We ran MACE-MPA-0 (machine-learned potential) on a neutral P vacancy (site 4 of 6) in InGa4BP6 (P1) (24-atom cell, from the pure elements) and found that its formation enthalpy is 1.55 eV. When orthorhombic YScGe2 (Pmc2_1, No. 26) is calculated with hybrid DFT (HSE06) (remark: doubtful: it includes the strain energy of another functional's geometry), the E_form is -0.92 eV atom⁻¹. We ran DFT (r2SCAN) on a neutral N interstitial in HfCrAl4 (Pmma) (24-atom cell) and found that its maximum change in position of a host atom is 0.260 angstrom. When Sn substituting for Sb (next to 6 Te) in Sb4S3SeTe2 (Cm) (1 in 12) is calculated with PET-MAD-S 1.6 (machine-learned potential) (remark: doubtful: it includes the strain energy of another functional's geometry), the substitution energy is -0.26 eV. We ran vdW-DF-C09 on a (100)-oriented slab of La3Ir (ca. 11 Å thick, outermost lanthanum exchanged for yttrium) and found that its work function Φ is 2.42 eV. We ran MACE-MPA-0 (machine-learned potential) on a neutral Ir vacancy in MgIrCu2 (P4/mmm) (32-atom cell, from the pure elements) and found that its formation enthalpy is 1.23 eV. When La2Ru3Ni (R-3m) is calculated with r2SCAN+SOC, the DOS near E_F (about ±0.4 eV) is 0.855 states/eV per atom. When HfTa (Pm-3m) is calculated with LAK, the calculated E_gap is 0.00 eV. When the (110) orthorhombic RbUAuTe3 surface (Cmcm, No. 63) (thickness t = 12.5 Å) is calculated with DFT-PBEsol, the valence band maximum below the vacuum level is 4.18 eV. When monoclinic SiGe (Cm, No. 8) is calculated with DFT (r2SCAN), the smallest separation between two non-hydrogen atoms is 2.351 angstrom. We ran WC on wolframite-type MgMoO4 (remark: doubtful: it includes the strain energy of another functional's geometry) and found that its E_form is -2.34 eV atom⁻¹. Measurements on MgMoO4 (C2/m) find a formation enthalpy of -1400.8 kJ/mol (298 K). We ran DFT-PBEsol on Mo on the Hf site (Mo_Hf) (4-fold site) in monoclinic Hf2Ti6C5 (Cm, No. 8) (1 of 4 replaced) and found that its substitution energy is 0.48 eV. We ran r2SCAN+SOC on NaNbRhIn (F-43m) and found that its volume per atom is 17.0 Å^3/atom. We ran BEEF-vdW on H substituting for O (4-fold site) in HfO2 (Pca21) (12.5% H) and found that its net μ_spin per cell is 1 Bohr magnetons and its largest local spin magnetic moment μ_spin is 0.202 Bohr magnetons. We ran HISS on the (001) orthorhombic CaMgS2 surface (Cmcm, No. 63) (thickness t = 10.9 Å) and found that its valence band maximum below the vacuum level is 6.16 eV. When CaZn2Al2 (Cmme) is calculated with DFT-PBEsol, the DOS near E_F (about ±0.4 eV) is 0.345 states/eV per atom. We ran hybrid DFT (HSE06) on a neutral In vacancy (site 1 of 2) in Sr9In3O2 (P-3m1) (28-atom cell, from the pure elements) (remark: doubtful: it includes the strain energy of another functional's geometry) and found that its formation enthalpy is 1.78 eV. We ran hybrid DFT (HSE06) on the (001) orthorhombic LaFeSi2 surface (Cmcm, No. 63) (thickness t = 8.0 Å) and found that its magnetic moment is 0.65 μB/atom. We ran N12 on a (110)-oriented slab of Pt2Ag3 (approx. thickness: 9 Å, orientation: {210} (parent cubic basis), substitution: Au for outermost Ag) and found that its work function Φ is 4.73 eV. When the (0001) hexagonal Mg2CuAl surface (P6_3/mmc, No. 194) (thickness t = 12.6 Å) is calculated with DFT-PBEsol, the DOS near E_F (about ±0.2 eV) is 0.341 states/eV per atom. When tetragonal Sr4PbS5 (I4/m, No. 87) is calculated with DFT-PBEsol, the volume per atom is 26.5 Å^3/atom. We ran rSCAN on rhombohedral Ca4MgTe5 (R-3m, No. 166) (remark: doubtful: it includes the strain energy of another functional's geometry) and found that its E_form is -1.71 eV atom⁻¹. When the (110) tetragonal MgSnBi2 surface (I-42d, No. 122) (thickness t = 14.2 Å) is calculated with DFT (r2SCAN), the valence band maximum below the vacuum level is 4.59 eV. When the (001) triclinic KCl3 surface (P-1, No. 2) (thickness t = 7.6 Å) is calculated with hybrid DFT (HSE06), the electron affinity (EA) is 3.46 eV. We ran rVV10 on Bi on the Se site (Bi_Se) (next to 3 Pt) in trigonal Sn4PtS8Se2 (P3m1, No. 156) (1 of 6 replaced) and found that its substitution energy is 0.63 eV. When a neutral S interstitial (S_i) in monoclinic Be2Zn3SSe4 (Cm, No. 8) (supercell size: 30 atoms) is calculated with DFT (r2SCAN), the maximum change in position of a host atom is 1.099 angstrom. We ran DFT (r2SCAN) on trigonal Cd3ZnS2Te2 (P3m1, No. 156) and found that its calculated minimum direct energy gap is 0.547 eV. We ran hybrid DFT (HSE06) on a neutral Au antisite on the Bi site (Au_Bi) in cubic Au7Bi (Fm-3m, No. 225) (supercell size: 32 atoms) and found that its DOS near E_F (about ±0.4 eV) is 0.243 states/eV per atom. We ran WC on Re substituting for Ag in AgInTe2 (I-42d) (1 in 10) and found that its calculated energy gap between occupied and unoccupied states is 0.000 eV. We ran hybrid DFT (HSE06) on the (11-20) trigonal InAl2P2Sb surface (P3m1, No. 156) (thickness t = 4.1 Å) and found that its valence band maximum below the vacuum level is 5.96 eV. When monoclinic In3Ga2As4Sb (Cm, No. 8) is calculated with PET-OMat-S (machine-learned potential) (remark: without LO-TO splitting), the highest optical phonon frequency at Γ is 235 cm⁻¹. We ran hybrid DFT (HSE06) on monoclinic Al3B3P4As2 (Cm, No. 8) and found that its calculated largest eigenvalue gap in the neighborhood of the Fermi level is 1.141 eV and its calculated energy gap between occupied and unoccupied states is 1.141 eV.